Computed values

Crystal & Symmetry & System & Functional & Remark & Result \\
\hline
hydroxyl-terminated α-Al$_2$O$_3$(0001) at a bridging OH coverage of 15.3 nm⁻² & - & O atom (in C8H10O2Ru; bonded to C; one of 2 alike) of the adsorbed product of the step Ru(dmbd)(CO)3 → Ru(dmbd)(CO)2* + CO (dmbd = 2,3-dimethylbutadiene), adsorbed at an areal density of 0.73/nm² & HSE06 ΔSCF on r²SCAN+rVV10 geometries & not checked against measurements; the product may have lower forms & core-level O 1s binding-energy shift (relative to O bonded to C in gaseous Ru(dmbd)(CO)3) -1.45 eV \\
42° (5 $\bar{1}$ 2)/(2 $\bar{1}$ $\bar{1}$) asymmetric grain boundary in MnP-type RhSi & - & - & r²SCAN + Landauer transport & this method missed its lab check on pure metals' clean boundaries; a lower structure may exist; may not be converged; sensitive to the cell, as the crystal has few channels & areal resistance 7.70 fΩ m²; average probability that an electron coming from the (5 $\bar{1}$ 2) grain is reflected 58.0 %; average probability that an electron coming from the (2 $\bar{1}$ $\bar{1}$) grain is reflected 68.2 %; ballistic Landauer conductance per unit area 0.08198 ×10¹⁵ S/m² \\
a-Si$_3$N$_4$ surface bearing 4.3 NH$_2$ groups and 4.3 NH groups per nm² & - & reaction [C5H7O2]* + HfCp(NMe2)3 → NMe2* + [C5H7O2]Hf(C5H5)(NMe2)2 (HfCp(NMe2)3 = (cyclopentadienyl)tris(dimethylamido)hafnium) at a full inhibitor layer of acetylacetone (enol) (bound by Hacac + NH2* → C5H7O2* + NH3; 3.4 per nm²), less one molecule per cell,, 1.16 nm² slab cell, gas phase at 10 Pa & transition-state theory on rev-vdW-DF2//r²SCAN+rVV10 & not checked against measurements; from a constrained structure, not a true saddle; its edge-sharing tetrahedra may be unusually reactive; one patch of a glass that a learned potential made; the final products' energy is unknown; the slab has a lower form; with estimated vibrations & base-10 logarithm of the per-site net rate in s⁻¹ at 150 °C, assuming no competing reactions -48.2; base-10 logarithm of the per-site net rate in s⁻¹ at 250 °C, assuming no competing reactions -39.8; base-10 logarithm of the per-site net rate in s⁻¹ at 350 °C, assuming no competing reactions -34.1 \\
an O vacancy near the interface of amorphous HfO2 on monolayer WSe2 & - & 2.0 Å into the amorphous HfO2 from interface 1, total charge +2, reaction: H in the O vacancy + H on a nearby anion → the vacancy + H2 & r²SCAN+rVV10 + transition-state theory with a kT/h prefactor & one path at one site in one model; not checked against measurements & log10 of the backward rate constant in s⁻¹, including ZPE correction, at 125 °C 10.6; log10 of the backward rate constant in s⁻¹, including ZPE correction, at 400 °C 11.8 \\
bare Co(0001) surface & - & MoCl5 adsorbed on a full inhibitor layer of acetylacetone (enol) (bound by Hacac → C5H7O2* + ½ H2; 2.7 per nm²), less one molecule per cell,, in-plane cell area 1.47 nm² & rev-vdW-DF2//r²SCAN+rVV10 & not checked against measurements; the inhibitors move aside, over an unknown barrier & molecular E$_{ads}$, negative for exothermic adsorption -3.99 eV \\
gas-phase dissociative ionization e⁻ + CH3C≡CH → C2H + CH3⁺ + 2 e⁻ & - & parent molecule: propyne & r²SCAN-D4//ωB97X-D3(BJ) & - & E$_{th}$ (thermochemical, 0 K) 15.34 eV \\
MoSi2-type Zr2Pd & I4/mmm & r2SCAN structure & r²SCAN & - & specific Sharvin conductance, (001) plane 0.547 ×10¹⁵ S/m²; specific Sharvin conductance, (100) plane 0.609 ×10¹⁵ S/m²; specific Sharvin conductance, (110) plane 0.595 ×10¹⁵ S/m²; specific Sharvin conductance, (101) plane 0.604 ×10¹⁵ S/m²; specific Sharvin conductance, (111) plane 0.594 ×10¹⁵ S/m² \\
pair of neutral Rb and Sn atoms in vacuum & - & minimum-energy electronic state among those found & scalar-relativistic r²SCAN & - & energy of the second-lowest electron configuration found relative to the lowest at r = 0.8 Å 0.54 eV; energy of the second-lowest electron configuration found relative to the lowest at r = 0.9 Å 0.87 eV; energy of the second-lowest electron configuration found relative to the lowest at r = 1.6 Å 0.98 eV; energy of the second-lowest electron configuration found relative to the lowest at r = 1.8 Å 0.87 eV; energy of the second-lowest electron configuration found relative to the lowest at r = 2 Å 0.65 eV; energy of the second-lowest electron configuration found relative to the lowest at r = 2.2 Å 0.22 eV \\
the aqueous cleavage of the Si-O bond of Si(OPO(OH)2)(OSiH3)2-OSiH3 (a cluster model of SiO2) by H3PO4 & - & 3 further explicit waters, etchant at 1 mol/L, associative path & r²SCAN-D4/SMD//B3LYP-D4 & this method missed its lab check & G$_{rel}$ of the reactant complex (RC) at 25 °C, with the infinitely separated reactants set to zero -20.4 kJ/mol; Gibbs free energy at 25 °C of adduct intermediate Int1 referenced to the infinitely separated reactants 10.3 kJ/mol; Gibbs free energy of the second intermediate (adduct) relative to the separated reactants at 25 °C 25.4 kJ/mol; ΔG(INT3, adduct) vs. separated reactants at 25 °C 19.8 kJ/mol; ΔG(TS3, Si–O cleavage) vs. separated reactants at 25 °C 29.4 kJ/mol; relative Gibbs energy of the post-reaction complex (25 °C, separated reactants as zero) -7.5 kJ/mol \\
dissociative electron attachment to gas-phase Co(OH) giving OH⁻ and Co & - & - & r²SCAN-D4//ωB97X-D3(BJ) & not checked against measurements & E$_{th}$ (thermochemical, 0 K) 1.97 eV \\
clean p(2×2) Si(100) with tilted (buckled) surface dimers and adsorbed BH$_3$ & - & molecularly adsorbed at 0.85 per nm² & HSE06-D3//r²SCAN+rVV10 & the same calculation in r2SCAN+rVV10 missed its lab check; partly dissociated, with a bond stretched by over 18% & adsorption energy with respect to 1/2 B$_2$H$_6$(g) -1.06 eV \\
InGaZnO$_4$ in a low-density amorphous state at 5.24 g/cm³ & - & O atom (bonded to 2 In and 1 Zn; 2.79 Å from the defect) at an O vacancy holding one H (charge -1; as H on metal; the missing O was bonded to 1 In, 2 Ga and 1 Zn; nearest metals Zn at 1.6 Å, In at 2.0 Å, Ga at 2.3 Å, In at 3.2 Å and Ga at 3.4 Å) & r²SCAN & not checked against measurements; a learned potential made the glass; it may ionize in a larger cell; metals trap two of the electrons, and in HSE06 such forms are almost never as stable as charge +1; without the cell's charged background, about 0.2 eV higher per unit of positive charge; with the core hole its sign may differ & initial-state chemical shift of the O 1s binding energy from its mean in the defect-free film -0.45 eV; O 1s binding energy shift without final-state effects, relative to the same atom in the absence of the defect -0.18 eV \\
single Ag adatom on a (1×1) Ag monolayer on Ru(0001) & - & - & GGA-PBEsol & the same calculation in r2SCAN+rVV10 missed its lab check on metal adatoms; the added element's arrangement is assumed & E$_b$ of the adatom relative to the free atom (negative = bound) -2.358 eV \\
TaNi$_3$ & P2$_1$/m, #11 & r2SCAN-optimized geometry with lattice parameters a < b < c & PBEsol + Boltzmann transport with a constant relaxation time & the same calculation in r2SCAN missed its lab check on Hall coefficients for a constant mean free path; the mean Hall coefficient's sign depends on the scattering that is assumed; so anisotropic that a polycrystal's value can lie far from the mean & ordinary R$_H$ at 295 K (low-field limit, directional average, negative if electron-like) 4.55 ×10⁻¹⁰ m³/C \\
reaction of adsorbed HCOOH with adsorbed Cl to give adsorbed HCOO and adsorbed HCl on Mo(110) pre-covered with 8.0 Cl atoms per nm² & - & slab cell with a surface area of 1.12 nm² & harmonic transition-state theory on optB88-vdW//rev-vdW-DF2 & the same calculation in rev-vdW-DF2 missed its lab check on clean surfaces' barriers; the layer rearranges into a higher form than its reference, and a lower one may exist; the barrier may be far too high, as the path may not begin at the reactant's lowest pose; may be too fast, as any rise to the separated fragments isn't counted & base-10 logarithm of the per-site forward rate constant in s⁻¹ at 200 °C and unit coverages 3.1; base-10 logarithm of the per-site forward rate constant in s⁻¹ at 300 °C and unit coverages 5.1; base-10 logarithm of the per-site forward rate constant in s⁻¹ at 400 °C and unit coverages 6.5 \\
[NbOF$_3$(OH)$_2$]²⁻ dissolved in water & - & octahedrally coordinated, singlet spin state & ωB97M-V/SMD//B3LYP-D4 with no outer waters & - & Nb IAO atomic charge 1.88 e; mean IAO partial charge on the F ligands -0.67 e; O(oxo) IAO charge -0.81 e; IAO charge per coordinated OH group (avg.) -0.53 e; most positive H atomic charge (IAO) 0.384 e \\